Relaxed structures from a DFT study of the etch step *Sn + *OH + HBr(g) → *Sn-Br + H2O(g) (HBr turning OH into H2O) on hydroxylated rutile SnO2(110), with 4.7 terminal OH and 4.7 bridging OH per nm²

They can include metastable forms, forms that only their symmetry keeps from distorting, and reference structures, such as a clean host or a free molecule. Many lattices were held, and may come from another functional. Learned potentials proposed many of the starting structures, and made any amorphous part.

A slab (1 Br, 25 H, 108 O and 48 Sn atoms), relaxed in r2SCAN+rVV10 with the first 90 atoms held:
182
Lattice="11.7086 0 0 4.0184 10.9974 0 0 0 30" pbc="T T F"
H 0.828 0.143 6.003
H 3.453 1.976 6.006
H 6.062 3.806 6
H 8.692 5.643 6.003
H 11.317 7.475 6.007
H 13.927 9.304 6.001
O 2.922 1.295 6.444
O 5.537 3.125 6.444
O 8.164 4.962 6.444
O 10.786 6.794 6.445
O 13.402 8.622 6.445
O 4.319 10.459 6.444
H 6.565 1.755 6.693
H 9.187 3.588 6.692
H 11.807 5.422 6.694
H 2.718 7.256 6.695
H 5.341 9.089 6.694
H 7.963 10.921 6.693
O 7.095 1.01 7.107
O 9.716 2.843 7.107
O 12.337 4.676 7.109
O 3.249 6.51 7.108
O 5.871 8.343 7.108
O 8.492 10.176 7.108
O 9.669 0.12 8.24
O 12.29 1.953 8.241
O 3.202 3.786 8.242
O 5.824 5.619 8.24
O 8.445 7.452 8.241
O 11.066 9.284 8.242
Sn 2.659 1.777 8.392
Sn 5.279 3.61 8.392
Sn 7.901 5.443 8.391
Sn 10.522 7.275 8.392
Sn 13.143 9.109 8.392
Sn 4.056 10.942 8.392
Sn 8.5 1.793 8.464
Sn 11.122 3.626 8.466
Sn 2.034 5.459 8.466
Sn 4.655 7.292 8.465
Sn 7.277 9.125 8.466
Sn 9.898 10.958 8.466
O 4.719 1.633 8.638
O 7.339 3.466 8.635
O 9.961 5.299 8.638
O 12.582 7.132 8.639
O 3.494 8.965 8.635
O 6.116 10.798 8.637
O 7.262 0.776 9.745
O 9.883 2.609 9.745
O 12.504 4.442 9.746
O 3.417 6.274 9.745
O 6.038 8.107 9.745
O 8.659 9.94 9.746
O 11.658 0.071 10.449
O 2.571 1.904 10.45
O 5.192 3.738 10.449
O 7.813 5.571 10.449
O 10.434 7.403 10.45
O 13.055 9.236 10.45
Sn 1.314 0.911 11.747
O 5.114 1.058 11.712
Sn 3.936 2.744 11.747
O 7.735 2.891 11.712
Sn 6.556 4.577 11.747
O 10.356 4.724 11.713
Sn 9.178 6.41 11.747
O 12.977 6.557 11.713
Sn 11.799 8.243 11.747
O 3.89 8.39 11.713
Sn 14.42 10.076 11.748
O 6.511 10.223 11.714
Sn 7.173 0.905 11.802
Sn 9.794 2.737 11.802
Sn 12.415 4.57 11.802
Sn 3.328 6.403 11.802
Sn 5.949 8.236 11.802
Sn 8.57 10.069 11.803
O 9.226 0.759 11.857
O 11.847 2.592 11.857
O 2.76 4.425 11.857
O 5.381 6.258 11.858
O 8.002 8.091 11.858
O 10.623 9.924 11.857
O 2.657 1.782 13.054
O 5.278 3.615 13.054
O 7.899 5.448 13.054
O 10.52 7.281 13.055
O 13.141 9.114 13.055
O 4.054 10.947 13.054
O 7.123 0.98 13.847
O 9.749 2.812 13.856
O 12.364 4.636 13.856
O 3.28 6.472 13.855
O 5.898 8.304 13.857
O 8.514 10.138 13.851
O 9.642 0.162 15.044
O 11.04 9.329 15.046
Sn 5.844 0.009 15.145
Sn 11.695 0.014 15.11
Sn 2.607 1.849 15.104
O 12.261 1.993 15.059
Sn 5.233 3.682 15.108
O 3.182 3.825 15.058
Sn 7.852 5.515 15.108
O 5.799 5.659 15.055
Sn 10.473 7.348 15.106
O 8.418 7.494 15.054
Sn 13.095 9.181 15.109
O 4.669 1.695 15.202
Sn 8.474 1.845 15.155
O 7.29 3.527 15.206
Sn 11.085 3.676 15.182
O 9.909 5.362 15.194
Sn 13.711 5.507 15.164
O 12.532 7.195 15.202
Sn 4.623 7.341 15.173
O 3.444 9.025 15.198
Sn 7.239 9.172 15.168
O 6.064 10.859 15.202
O 7.207 0.855 16.446
O 9.812 2.679 16.485
O 12.467 4.502 16.464
O 3.375 6.336 16.468
O 5.991 8.182 16.478
O 8.608 10.023 16.461
O 11.604 0.135 17.174
O 2.531 1.957 17.168
O 5.161 3.798 17.182
O 7.765 5.627 17.174
O 10.378 7.481 17.163
O 13.006 9.321 17.169
O 10.309 4.782 18.22
O 5.085 1.125 18.318
O 12.936 6.607 18.255
O 3.842 8.445 18.276
O 6.482 10.283 18.31
Sn 3.897 2.794 18.445
O 7.662 2.919 18.403
Sn 11.778 8.272 18.446
Sn 7.136 0.942 18.484
Sn 1.281 0.95 18.456
Sn 6.531 4.63 18.472
Sn 12.362 4.637 18.526
Sn 9.156 6.448 18.458
Sn 3.279 6.47 18.533
Sn 5.899 8.304 18.548
Sn 8.529 10.126 18.516
Sn 14.389 10.116 18.478
Sn 9.753 2.809 18.565
O 10.605 9.953 18.646
O 9.186 0.798 18.689
O 11.832 2.625 18.663
O 2.732 4.46 18.677
O 5.359 6.295 18.686
O 7.983 8.127 18.691
O 2.69 1.75 19.816
O 5.257 3.629 19.835
O 7.944 5.398 19.821
O 10.562 7.232 19.808
O 13.163 9.059 19.806
O 4.094 10.906 19.812
H 11.101 6.478 20.221
H 3.213 1.023 20.253
H 8.492 4.658 20.251
H 13.691 8.328 20.253
H 4.616 10.165 20.253
H 5.727 2.949 20.358
O 9.591 3.429 20.472
O 12.072 5.135 20.465
O 3.021 6.961 20.48
O 5.63 8.792 20.491
O 8.39 10.653 20.486
O 6.675 1.166 20.56
H 5.947 0.528 20.784
H 11.469 4.483 20.864
H 2.517 6.28 20.95
H 5.09 8.121 20.937
H 7.994 9.959 21.032
H 9.43 2.692 21.118
H 7.5 1.022 21.242
Br 9.039 0.86 22.296

A slab (1 Br, 25 H, 108 O and 48 Sn atoms), relaxed in r2SCAN+rVV10 with the first 90 atoms held:
182
Lattice="11.7086 0 0 4.0184 10.9974 0 0 0 30" pbc="T T F"
H 0.828 0.143 6.003
H 3.453 1.976 6.006
H 6.062 3.806 6
H 8.692 5.643 6.003
H 11.317 7.475 6.007
H 13.927 9.304 6.001
O 2.922 1.295 6.444
O 5.537 3.125 6.444
O 8.164 4.962 6.444
O 10.786 6.794 6.445
O 13.402 8.622 6.445
O 4.319 10.459 6.444
H 6.565 1.755 6.693
H 9.187 3.588 6.692
H 11.807 5.422 6.694
H 2.718 7.256 6.695
H 5.341 9.089 6.694
H 7.963 10.921 6.693
O 7.095 1.01 7.107
O 9.716 2.843 7.107
O 12.337 4.676 7.109
O 3.249 6.51 7.108
O 5.871 8.343 7.108
O 8.492 10.176 7.108
O 9.669 0.12 8.24
O 12.29 1.953 8.241
O 3.202 3.786 8.242
O 5.824 5.619 8.24
O 8.445 7.452 8.241
O 11.066 9.284 8.242
Sn 2.659 1.777 8.392
Sn 5.279 3.61 8.392
Sn 7.901 5.443 8.391
Sn 10.522 7.275 8.392
Sn 13.143 9.109 8.392
Sn 4.056 10.942 8.392
Sn 8.5 1.793 8.464
Sn 11.122 3.626 8.466
Sn 2.034 5.459 8.466
Sn 4.655 7.292 8.465
Sn 7.277 9.125 8.466
Sn 9.898 10.958 8.466
O 4.719 1.633 8.638
O 7.339 3.466 8.635
O 9.961 5.299 8.638
O 12.582 7.132 8.639
O 3.494 8.965 8.635
O 6.116 10.798 8.637
O 7.262 0.776 9.745
O 9.883 2.609 9.745
O 12.504 4.442 9.746
O 3.417 6.274 9.745
O 6.038 8.107 9.745
O 8.659 9.94 9.746
O 11.658 0.071 10.449
O 2.571 1.904 10.45
O 5.192 3.738 10.449
O 7.813 5.571 10.449
O 10.434 7.403 10.45
O 13.055 9.236 10.45
Sn 1.314 0.911 11.747
O 5.114 1.058 11.712
Sn 3.936 2.744 11.747
O 7.735 2.891 11.712
Sn 6.556 4.577 11.747
O 10.356 4.724 11.713
Sn 9.178 6.41 11.747
O 12.977 6.557 11.713
Sn 11.799 8.243 11.747
O 3.89 8.39 11.713
Sn 14.42 10.076 11.748
O 6.511 10.223 11.714
Sn 7.173 0.905 11.802
Sn 9.794 2.737 11.802
Sn 12.415 4.57 11.802
Sn 3.328 6.403 11.802
Sn 5.949 8.236 11.802
Sn 8.57 10.069 11.803
O 9.226 0.759 11.857
O 11.847 2.592 11.857
O 2.76 4.425 11.857
O 5.381 6.258 11.858
O 8.002 8.091 11.858
O 10.623 9.924 11.857
O 2.657 1.782 13.054
O 5.278 3.615 13.054
O 7.899 5.448 13.054
O 10.52 7.281 13.055
O 13.141 9.114 13.055
O 4.054 10.947 13.054
O 12.369 4.635 13.85
O 7.124 0.969 13.86
O 9.743 2.798 13.853
O 3.282 6.47 13.852
O 5.906 8.304 13.855
O 8.528 10.136 13.86
Sn 11.699 0.011 15.1
O 9.643 0.157 15.055
Sn 2.614 1.845 15.101
O 12.266 1.992 15.059
Sn 5.237 3.677 15.113
O 3.185 3.823 15.06
Sn 7.852 5.512 15.111
O 5.801 5.654 15.057
Sn 10.475 7.343 15.106
O 8.42 7.493 15.066
Sn 13.096 9.175 15.105
O 11.042 9.323 15.057
Sn 5.852 0.006 15.179
O 4.674 1.693 15.205
Sn 8.465 1.834 15.172
O 7.292 3.524 15.204
Sn 11.086 3.673 15.159
O 9.909 5.358 15.187
Sn 13.714 5.504 15.163
O 12.535 7.189 15.193
Sn 4.628 7.338 15.163
O 3.446 9.021 15.194
Sn 7.249 9.178 15.173
O 6.068 10.857 15.186
O 7.2 0.86 16.494
O 9.817 2.694 16.464
O 12.455 4.508 16.453
O 3.379 6.334 16.462
O 5.997 8.171 16.465
O 8.6 10.04 16.49
O 11.628 0.113 17.153
O 2.556 1.94 17.16
O 5.17 3.777 17.189
O 7.765 5.611 17.182
O 10.387 7.46 17.164
O 13.006 9.295 17.164
O 10.307 4.779 18.249
O 12.94 6.607 18.265
O 3.853 8.426 18.274
O 6.469 10.271 18.275
Sn 1.281 0.945 18.434
O 5.116 1.125 18.448
O 7.677 2.914 18.403
Sn 14.406 10.094 18.439
Sn 3.895 2.785 18.457
Sn 9.763 2.802 18.526
Sn 6.531 4.605 18.489
Sn 12.362 4.637 18.513
Sn 3.291 6.449 18.526
Sn 9.15 6.448 18.453
Sn 5.909 8.295 18.525
Sn 11.775 8.265 18.451
O 9.253 0.792 18.588
Sn 7.169 0.922 18.573
O 11.834 2.624 18.639
O 2.715 4.453 18.643
O 10.587 9.926 18.647
Sn 8.522 10.135 18.566
O 5.373 6.292 18.677
O 7.985 8.122 18.694
O 2.653 1.738 19.8
O 5.188 3.684 19.803
O 7.946 5.392 19.834
O 10.561 7.218 19.813
O 13.186 9.054 19.8
O 4.087 10.895 19.803
H 3.158 0.97 20.212
H 8.5 4.654 20.237
H 11.096 6.462 20.219
H 13.716 8.307 20.219
H 4.621 10.152 20.223
O 9.612 3.35 20.476
O 12.09 5.115 20.466
O 3.024 6.936 20.477
O 5.646 8.792 20.48
O 8.146 10.609 20.518
H 5.217 3.211 20.684
H 11.52 4.444 20.876
H 2.486 6.261 20.917
H 5.122 8.111 20.928
H 7.56 9.937 20.903
H 9.172 2.651 20.987
Br 7.41 0.895 21.148
H 4.687 1.317 21.627
O 4.654 2.236 21.954
H 5.352 2.251 22.619

A slab (1 Br, 25 H, 108 O and 48 Sn atoms), relaxed in r2SCAN+rVV10 with the first 90 atoms held:
182
Lattice="11.7086 0 0 4.0184 10.9974 0 0 0 30" pbc="T T F"
H 0.828 0.143 6.003
H 3.453 1.976 6.006
H 6.062 3.806 6
H 8.692 5.643 6.003
H 11.317 7.475 6.007
H 13.927 9.304 6.001
O 2.922 1.295 6.444
O 5.537 3.125 6.444
O 8.164 4.962 6.444
O 10.786 6.794 6.445
O 13.402 8.622 6.445
O 4.319 10.459 6.444
H 6.565 1.755 6.693
H 9.187 3.588 6.692
H 11.807 5.422 6.694
H 2.718 7.256 6.695
H 5.341 9.089 6.694
H 7.963 10.921 6.693
O 7.095 1.01 7.107
O 9.716 2.843 7.107
O 12.337 4.676 7.109
O 3.249 6.51 7.108
O 5.871 8.343 7.108
O 8.492 10.176 7.108
O 9.669 0.12 8.24
O 12.29 1.953 8.241
O 3.202 3.786 8.242
O 5.824 5.619 8.24
O 8.445 7.452 8.241
O 11.066 9.284 8.242
Sn 2.659 1.777 8.392
Sn 5.279 3.61 8.392
Sn 7.901 5.443 8.391
Sn 10.522 7.275 8.392
Sn 13.143 9.109 8.392
Sn 4.056 10.942 8.392
Sn 8.5 1.793 8.464
Sn 11.122 3.626 8.466
Sn 2.034 5.459 8.466
Sn 4.655 7.292 8.465
Sn 7.277 9.125 8.466
Sn 9.898 10.958 8.466
O 4.719 1.633 8.638
O 7.339 3.466 8.635
O 9.961 5.299 8.638
O 12.582 7.132 8.639
O 3.494 8.965 8.635
O 6.116 10.798 8.637
O 7.262 0.776 9.745
O 9.883 2.609 9.745
O 12.504 4.442 9.746
O 3.417 6.274 9.745
O 6.038 8.107 9.745
O 8.659 9.94 9.746
O 11.658 0.071 10.449
O 2.571 1.904 10.45
O 5.192 3.738 10.449
O 7.813 5.571 10.449
O 10.434 7.403 10.45
O 13.055 9.236 10.45
Sn 1.314 0.911 11.747
O 5.114 1.058 11.712
Sn 3.936 2.744 11.747
O 7.735 2.891 11.712
Sn 6.556 4.577 11.747
O 10.356 4.724 11.713
Sn 9.178 6.41 11.747
O 12.977 6.557 11.713
Sn 11.799 8.243 11.747
O 3.89 8.39 11.713
Sn 14.42 10.076 11.748
O 6.511 10.223 11.714
Sn 7.173 0.905 11.802
Sn 9.794 2.737 11.802
Sn 12.415 4.57 11.802
Sn 3.328 6.403 11.802
Sn 5.949 8.236 11.802
Sn 8.57 10.069 11.803
O 9.226 0.759 11.857
O 11.847 2.592 11.857
O 2.76 4.425 11.857
O 5.381 6.258 11.858
O 8.002 8.091 11.858
O 10.623 9.924 11.857
O 2.657 1.782 13.054
O 5.278 3.615 13.054
O 7.899 5.448 13.054
O 10.52 7.281 13.055
O 13.141 9.114 13.055
O 4.054 10.947 13.054
O 7.12 0.985 13.854
O 9.74 2.814 13.856
O 12.361 4.647 13.855
O 3.273 6.479 13.854
O 5.893 8.315 13.853
O 8.514 10.148 13.853
O 9.637 0.17 15.043
O 12.261 2.002 15.048
O 3.172 3.834 15.048
O 5.794 5.669 15.043
O 8.414 7.502 15.042
O 11.034 9.334 15.043
Sn 11.69 0.025 15.105
Sn 2.604 1.857 15.106
Sn 5.226 3.692 15.105
Sn 7.847 5.524 15.108
Sn 10.467 7.356 15.108
Sn 13.087 9.19 15.107
Sn 5.842 0.019 15.162
O 4.663 1.704 15.207
Sn 8.463 1.852 15.171
O 7.285 3.537 15.203
Sn 11.083 3.683 15.168
O 9.906 5.369 15.206
Sn 13.703 5.517 15.168
O 12.526 7.202 15.203
Sn 4.616 7.349 15.165
O 3.438 9.035 15.204
Sn 7.238 9.182 15.164
O 6.059 10.868 15.206
O 7.208 0.849 16.468
O 9.833 2.685 16.475
O 12.453 4.513 16.469
O 3.368 6.348 16.468
O 5.986 8.183 16.467
O 8.608 10.016 16.463
O 11.588 0.162 17.166
O 2.51 1.991 17.174
O 5.133 3.832 17.167
O 7.753 5.663 17.17
O 10.367 7.495 17.17
O 12.989 9.331 17.168
O 12.918 6.633 18.245
O 5.051 1.132 18.276
O 7.672 2.964 18.263
O 10.302 4.798 18.285
O 3.832 8.465 18.274
O 6.45 10.298 18.265
Sn 1.265 0.969 18.444
Sn 3.899 2.811 18.448
Sn 7.114 0.991 18.528
Sn 9.734 2.823 18.541
Sn 6.517 4.641 18.459
Sn 12.356 4.661 18.53
Sn 3.266 6.489 18.529
Sn 9.136 6.471 18.462
Sn 5.889 8.321 18.528
Sn 11.756 8.304 18.454
Sn 14.374 10.136 18.458
Sn 8.512 10.151 18.52
O 9.19 0.814 18.692
O 11.819 2.649 18.709
O 2.726 4.474 18.688
O 5.344 6.314 18.695
O 7.967 8.148 18.691
O 10.584 9.98 18.695
O 2.692 1.73 19.831
O 5.299 3.584 19.815
O 7.923 5.417 19.817
O 10.543 7.255 19.817
O 13.164 9.079 19.814
O 4.078 10.92 19.811
H 3.246 0.95 20.204
H 5.833 2.834 20.227
H 8.456 4.657 20.227
H 11.078 6.51 20.239
H 13.701 8.324 20.221
H 4.611 10.174 20.231
O 6.847 1.49 20.479
O 9.425 3.321 20.478
O 12.154 5.223 20.468
O 2.975 6.975 20.475
O 5.639 8.828 20.479
O 8.211 10.662 20.47
H 6.336 0.806 20.936
H 8.902 2.635 20.92
H 2.395 6.31 20.882
H 5.137 8.144 20.947
H 7.668 9.988 20.907
H 11.842 4.506 21.043
H 1.794 2.277 21.361
Br 0.989 2.512 22.54

A slab (1 Br, 25 H, 108 O and 48 Sn atoms), relaxed in r2SCAN+rVV10 with the first 90 atoms held:
182
Lattice="11.7086 0 0 4.0184 10.9974 0 0 0 30" pbc="T T F"
H 0.828 0.143 6.003
H 3.453 1.976 6.006
H 6.062 3.806 6
H 8.692 5.643 6.003
H 11.317 7.475 6.007
H 13.927 9.304 6.001
O 2.922 1.295 6.444
O 5.537 3.125 6.444
O 8.164 4.962 6.444
O 10.786 6.794 6.445
O 13.402 8.622 6.445
O 4.319 10.459 6.444
H 6.565 1.755 6.693
H 9.187 3.588 6.692
H 11.807 5.422 6.694
H 2.718 7.256 6.695
H 5.341 9.089 6.694
H 7.963 10.921 6.693
O 7.095 1.01 7.107
O 9.716 2.843 7.107
O 12.337 4.676 7.109
O 3.249 6.51 7.108
O 5.871 8.343 7.108
O 8.492 10.176 7.108
O 9.669 0.12 8.24
O 12.29 1.953 8.241
O 3.202 3.786 8.242
O 5.824 5.619 8.24
O 8.445 7.452 8.241
O 11.066 9.284 8.242
Sn 2.659 1.777 8.392
Sn 5.279 3.61 8.392
Sn 7.901 5.443 8.391
Sn 10.522 7.275 8.392
Sn 13.143 9.109 8.392
Sn 4.056 10.942 8.392
Sn 8.5 1.793 8.464
Sn 11.122 3.626 8.466
Sn 2.034 5.459 8.466
Sn 4.655 7.292 8.465
Sn 7.277 9.125 8.466
Sn 9.898 10.958 8.466
O 4.719 1.633 8.638
O 7.339 3.466 8.635
O 9.961 5.299 8.638
O 12.582 7.132 8.639
O 3.494 8.965 8.635
O 6.116 10.798 8.637
O 7.262 0.776 9.745
O 9.883 2.609 9.745
O 12.504 4.442 9.746
O 3.417 6.274 9.745
O 6.038 8.107 9.745
O 8.659 9.94 9.746
O 11.658 0.071 10.449
O 2.571 1.904 10.45
O 5.192 3.738 10.449
O 7.813 5.571 10.449
O 10.434 7.403 10.45
O 13.055 9.236 10.45
Sn 1.314 0.911 11.747
O 5.114 1.058 11.712
Sn 3.936 2.744 11.747
O 7.735 2.891 11.712
Sn 6.556 4.577 11.747
O 10.356 4.724 11.713
Sn 9.178 6.41 11.747
O 12.977 6.557 11.713
Sn 11.799 8.243 11.747
O 3.89 8.39 11.713
Sn 14.42 10.076 11.748
O 6.511 10.223 11.714
Sn 7.173 0.905 11.802
Sn 9.794 2.737 11.802
Sn 12.415 4.57 11.802
Sn 3.328 6.403 11.802
Sn 5.949 8.236 11.802
Sn 8.57 10.069 11.803
O 9.226 0.759 11.857
O 11.847 2.592 11.857
O 2.76 4.425 11.857
O 5.381 6.258 11.858
O 8.002 8.091 11.858
O 10.623 9.924 11.857
O 2.657 1.782 13.054
O 5.278 3.615 13.054
O 7.899 5.448 13.054
O 10.52 7.281 13.055
O 13.141 9.114 13.055
O 4.054 10.947 13.054
O 7.117 0.98 13.855
O 9.739 2.815 13.853
O 12.362 4.647 13.854
O 3.274 6.479 13.853
O 5.898 8.312 13.853
O 8.517 10.147 13.856
O 9.636 0.167 15.045
O 12.262 2.002 15.042
O 3.175 3.833 15.044
O 5.792 5.663 15.05
O 8.419 7.502 15.046
O 11.037 9.331 15.046
Sn 11.69 0.024 15.105
Sn 2.605 1.854 15.104
Sn 5.226 3.686 15.107
Sn 7.847 5.524 15.105
Sn 10.47 7.354 15.109
Sn 13.089 9.187 15.108
Sn 5.843 0.014 15.171
O 4.664 1.701 15.21
Sn 8.461 1.849 15.165
O 7.284 3.536 15.203
Sn 11.087 3.683 15.165
O 9.908 5.368 15.205
Sn 13.707 5.513 15.164
O 12.529 7.199 15.209
Sn 4.618 7.347 15.163
O 3.439 9.032 15.2
Sn 7.242 9.183 15.17
O 6.06 10.866 15.201
O 7.207 0.852 16.473
O 9.835 2.683 16.46
O 12.46 4.517 16.473
O 3.365 6.341 16.468
O 5.992 8.168 16.459
O 8.61 10.019 16.478
O 11.589 0.165 17.161
O 2.509 1.998 17.165
O 5.126 3.815 17.18
O 7.755 5.662 17.163
O 10.379 7.493 17.176
O 12.989 9.321 17.172
O 7.689 2.978 18.236
O 3.83 8.466 18.232
O 6.446 10.289 18.228
O 5.066 1.13 18.311
O 10.312 4.809 18.268
O 12.924 6.629 18.311
Sn 1.273 0.963 18.448
Sn 6.519 4.637 18.445
Sn 14.379 10.138 18.45
Sn 7.117 0.989 18.538
Sn 3.888 2.792 18.458
Sn 9.737 2.823 18.515
Sn 12.359 4.644 18.535
Sn 3.272 6.497 18.527
Sn 9.135 6.469 18.455
Sn 5.889 8.319 18.514
Sn 11.756 8.308 18.465
Sn 8.507 10.15 18.549
O 9.188 0.813 18.686
O 11.808 2.634 18.668
O 2.733 4.482 18.739
O 5.349 6.303 18.683
O 7.964 8.137 18.686
O 10.586 9.981 18.701
O 2.677 1.739 19.809
O 5.316 3.553 19.846
O 7.918 5.409 19.813
O 10.537 7.252 19.826
O 13.163 9.094 19.818
O 4.078 10.91 19.808
H 3.204 0.967 20.223
H 5.903 2.755 20.211
H 8.442 4.644 20.216
H 4.618 10.156 20.212
H 11.044 6.52 20.271
H 13.692 8.365 20.259
O 6.801 1.561 20.463
O 9.357 3.245 20.466
O 11.937 4.97 20.493
O 3.113 7.083 20.465
O 5.603 8.813 20.461
O 8.115 10.613 20.474
H 7.633 1.884 20.846
H 10.18 3.542 20.887
H 5.004 8.157 20.855
H 7.536 9.936 20.86
H 12.708 4.859 21.067
H 3.037 6.359 21.106
H 4.399 4.035 21.211
Br 3.514 4.318 22.355

A slab (1 Br, 23 H, 107 O and 48 Sn atoms), relaxed in r2SCAN+rVV10 with the first 90 atoms held:
179
Lattice="11.7086 0 0 4.0184 10.9974 0 0 0 30" pbc="T T F"
H 0.828 0.143 6.003
H 3.453 1.976 6.006
H 6.062 3.806 6
H 8.692 5.643 6.003
H 11.317 7.475 6.007
H 13.927 9.304 6.001
O 2.922 1.295 6.444
O 5.537 3.125 6.444
O 8.164 4.962 6.444
O 10.786 6.794 6.445
O 13.402 8.622 6.445
O 4.319 10.459 6.444
H 6.565 1.755 6.693
H 9.187 3.588 6.692
H 11.807 5.422 6.694
H 2.718 7.256 6.695
H 5.341 9.089 6.694
H 7.963 10.921 6.693
O 7.095 1.01 7.107
O 9.716 2.843 7.107
O 12.337 4.676 7.109
O 3.249 6.51 7.108
O 5.871 8.343 7.108
O 8.492 10.176 7.108
O 9.669 0.12 8.24
O 12.29 1.953 8.241
O 3.202 3.786 8.242
O 5.824 5.619 8.24
O 8.445 7.452 8.241
O 11.066 9.284 8.242
Sn 2.659 1.777 8.392
Sn 5.279 3.61 8.392
Sn 7.901 5.443 8.391
Sn 10.522 7.275 8.392
Sn 13.143 9.109 8.392
Sn 4.056 10.942 8.392
Sn 8.5 1.793 8.464
Sn 11.122 3.626 8.466
Sn 2.034 5.459 8.466
Sn 4.655 7.292 8.465
Sn 7.277 9.125 8.466
Sn 9.898 10.958 8.466
O 4.719 1.633 8.638
O 7.339 3.466 8.635
O 9.961 5.299 8.638
O 12.582 7.132 8.639
O 3.494 8.965 8.635
O 6.116 10.798 8.637
O 7.262 0.776 9.745
O 9.883 2.609 9.745
O 12.504 4.442 9.746
O 3.417 6.274 9.745
O 6.038 8.107 9.745
O 8.659 9.94 9.746
O 11.658 0.071 10.449
O 2.571 1.904 10.45
O 5.192 3.738 10.449
O 7.813 5.571 10.449
O 10.434 7.403 10.45
O 13.055 9.236 10.45
Sn 1.314 0.911 11.747
O 5.114 1.058 11.712
Sn 3.936 2.744 11.747
O 7.735 2.891 11.712
Sn 6.556 4.577 11.747
O 10.356 4.724 11.713
Sn 9.178 6.41 11.747
O 12.977 6.557 11.713
Sn 11.799 8.243 11.747
O 3.89 8.39 11.713
Sn 14.42 10.076 11.748
O 6.511 10.223 11.714
Sn 7.173 0.905 11.802
Sn 9.794 2.737 11.802
Sn 12.415 4.57 11.802
Sn 3.328 6.403 11.802
Sn 5.949 8.236 11.802
Sn 8.57 10.069 11.803
O 9.226 0.759 11.857
O 11.847 2.592 11.857
O 2.76 4.425 11.857
O 5.381 6.258 11.858
O 8.002 8.091 11.858
O 10.623 9.924 11.857
O 2.657 1.782 13.054
O 5.278 3.615 13.054
O 7.899 5.448 13.054
O 10.52 7.281 13.055
O 13.141 9.114 13.055
O 4.054 10.947 13.054
O 7.118 0.979 13.854
O 9.742 2.813 13.853
O 12.361 4.644 13.851
O 3.278 6.479 13.851
O 5.9 8.31 13.855
O 8.517 10.142 13.858
O 9.64 0.169 15.046
O 12.26 2.002 15.049
O 3.175 3.829 15.05
O 11.036 9.333 15.047
Sn 11.694 0.022 15.106
Sn 2.606 1.852 15.106
Sn 5.227 3.688 15.108
Sn 7.848 5.521 15.105
O 5.796 5.665 15.053
Sn 10.471 7.353 15.106
O 8.417 7.5 15.055
Sn 13.09 9.188 15.106
Sn 5.842 0.015 15.167
O 4.667 1.701 15.206
Sn 8.464 1.848 15.159
O 7.285 3.532 15.208
Sn 11.084 3.682 15.167
O 9.907 5.367 15.195
Sn 13.707 5.513 15.156
O 12.53 7.2 15.2
Sn 4.621 7.35 15.168
O 3.439 9.033 15.198
Sn 7.241 9.181 15.175
O 6.062 10.865 15.197
O 7.211 0.856 16.469
O 9.817 2.691 16.469
O 12.455 4.515 16.459
O 3.369 6.334 16.455
O 5.987 8.185 16.472
O 8.602 10.038 16.481
O 11.608 0.154 17.165
O 2.528 1.964 17.169
O 5.145 3.806 17.179
O 7.767 5.634 17.168
O 10.379 7.488 17.165
O 12.988 9.333 17.167
O 3.823 8.445 18.224
O 5.104 1.151 18.338
O 10.3 4.797 18.252
O 12.927 6.624 18.262
O 6.46 10.289 18.288
O 7.668 2.944 18.364
Sn 14.395 10.12 18.448
Sn 1.276 0.961 18.467
Sn 7.142 0.956 18.524
Sn 3.888 2.798 18.455
Sn 9.751 2.822 18.53
Sn 6.52 4.642 18.453
Sn 12.358 4.652 18.52
Sn 3.275 6.476 18.511
Sn 9.141 6.473 18.454
Sn 5.888 8.318 18.544
Sn 11.767 8.292 18.451
Sn 8.508 10.145 18.55
O 9.212 0.811 18.67
O 11.824 2.641 18.666
O 2.721 4.471 18.671
O 5.351 6.306 18.662
O 7.965 8.134 18.67
O 10.588 9.961 18.678
O 2.688 1.743 19.817
O 5.231 3.686 19.825
O 7.928 5.415 19.816
O 10.554 7.243 19.811
O 13.171 9.079 19.809
O 4.081 10.897 19.812
H 3.212 0.972 20.229
H 8.472 4.681 20.233
H 11.089 6.489 20.219
H 13.701 8.332 20.226
H 4.61 10.123 20.222
H 5.677 3.05 20.424
O 9.585 3.37 20.478
O 12.082 5.14 20.469
O 3.019 6.974 20.465
O 5.481 8.761 20.468
O 8.107 10.591 20.471
H 4.878 8.089 20.826
H 11.512 4.471 20.882
H 2.514 6.288 20.927
H 9.163 2.679 21.009
H 8.913 10.767 20.977
Br 7.003 1.211 21.136
